According to PBEsol + transition-state theory with r2SCAN vibrations, cubic Al2Au (#225) (0.2 at.% Au-rich) (remark: the same calculation in r2SCAN missed its lab check on diffusion in compounds; a lower path may exist) has an Arrhenius activation energy of the Al net-transport diffusion coefficient (not the tracer one) at 300 °C of 2.14 eV, a base-10 logarithm of the net-transport diffusion coefficient of aluminum, as distinct from its tracer value, in cm²/s at 100 °C of -30.3, a base-10 logarithm of the net-transport diffusion coefficient of aluminum, as distinct from its tracer value, in cm²/s at 300 °C of -20.3 and a base-10 logarithm of the net-transport diffusion coefficient of aluminum, as distinct from its tracer value, in cm²/s at 400 °C of -17.5.

According to r2SCAN + transition-state theory with r2SCAN vibrations, tetragonal Al3V (#139) (off-stoichiometric, +0.2 at.% Al, Strukturbericht D0_22) (remark: this method missed its lab check on diffusion in compounds; a lower path may exist) has an Arrhenius activation energy of the basal-plane mass-transport diffusion coefficient of Al (not the tracer coefficient) at 300 °C of 3.21 eV, a lg(D⊥c/(cm²/s)) of Al, net-transport non-tracer diffusivity, T = 100 °C of -43.6, a lg(D⊥c/(cm²/s)) of Al, net-transport non-tracer diffusivity, T = 300 °C of -28.4, a lg(D⊥c/(cm²/s)) of Al, net-transport non-tracer diffusivity, T = 400 °C of -24.2, a pre-exponential factor of the net-transport (non-tracer) diffusion coefficient of Al in the basal plane of 0.6 cm²/s and a ΔV* for Al diffusion ⊥ c (net transport, not tracer) of 1.18 atomic volumes.